NaLuSe₂(112̄0) surface in R3̄m, 10.0 Å thick layer by r2SCAN => computed smallest direct gap 2.063 eV
HfP₂O₆F₂ in P3̄m1 by MGGAC => computed smallest direct gap 5.846 eV
Sn₂PtSe₆ in R3̄, sheet, 1L nanosheet by vdW-DF3-opt2 => computed smallest direct gap 1.442 eV
Li₂CN₂(1 0 0) surface in I4/mmm, 5.5 Å thick layer by PBE0@PBE => computed smallest direct gap 5.139 eV
Ag₂SiTe₃(0 1 0) surface in Cc, 13.3 Å thick layer by HISS+SOC => computed smallest direct gap 1.599 eV
Sr₂ZnNAs(0 1 0) surface in P2₁/m, 6.0 Å thick layer by PBEsol => computed smallest direct gap 0.744 eV
Ag₂CdSiSSe₃(0 1 0) surface in Cm, 4.1 Å thick layer by HISS => computed smallest direct gap 3.459 eV
Ca₂BN₂F in Pnma by HSE06 => computed smallest direct gap 4.133 eV
MgMn₂O₈ in P3̄m1, sheet, 2-layer slab by HSE06+D3 => computed smallest direct gap 3.105 eV, hole mass (harmonic mean over directions) 1.890 m_e
MgHgO₂ in C2/c by rSCAN => computed smallest direct gap 2.832 eV
beta-CsBiS2 in P21/c, (001) surface, 7.2 Å film by PBEsol => computed smallest direct gap 1.841 eV [observed: bulk CsBiS2 (β, CsSbS2 type, P21/c): band gap 1.43 eV]
double perovskite MgLa₂PtO₆ by HSE06 => computed smallest direct gap 3.969 eV
Y₂OBr₂ in C2/m, sheet, 2-layer slab by r²SCAN+D3(BJ) (remark: doubtful: the gap is so narrow that the bands may be crossed or inverted) => computed smallest direct gap 0.215 eV
BeZn3S4 in I-42m, (100) surface, 13.1 Å film by r²SCAN+rVV10 => computed smallest direct gap 1.747 eV
BiSb₃Te₆, (010) film, roughly 8 angstroms thick, using the ordered phase's crystallographic axes by HSE06 (remark: doubtful) => computed smallest direct gap 1.154 eV
Ba₂ZnSn(0 1 0) surface in P2₁/m, 9.6 Å thick layer by PBEsol (remark: doubtful: the gap is so narrow that the bands may be crossed or inverted) => computed smallest direct gap 0.136 eV
SrThBr₆ in Pmma by HSE06+D3(BJ) => computed smallest direct gap 3.801 eV, hole mass (harmonic mean over directions) 1.243 m_e
CdZn₃Se₃Te(112̄0) surface in P3m1, 4.1 Å thick layer by HSE06 => computed smallest direct gap 3.479 eV
CuGaSTe in Cc by HSE06 => computed smallest direct gap 1.712 eV
Rb5Au3O2 in Pbam by AM05 => computed smallest direct gap 0.823 eV
Cd₃O₂Cl₂(0 1 0) surface in P2₁/c, 10.1 Å thick layer by PBEsol => computed smallest direct gap 1.482 eV
Ba4P2O in Cmce by HSE06 => computed smallest direct gap 1.623 eV
SnGe₃(1 1 0) surface in Pmm2, H-terminated 3.5 Å slab by HSE06 => computed smallest direct gap 3.572 eV
Cd₂OS(0 1 0) surface in Cm, 7.7 Å thick layer by HSE06 => computed smallest direct gap 2.222 eV